Computed values

| formula | case | theory | remark | vertical level above valence band (charge 0 to -1) [eV] | vertical level below conduction band (charge 0 to -1) [eV] |
|---|---|---|---|---|---|
| a-Si$_{40}$N$_{40}$O$_{20}$ | F interstitial, site-averaged | HSE06 hybrid DFT | this method missed its lab check in oxides; a learned potential made the glass; only 1 of 6 sites gave a value | 2.03 | 2.59 |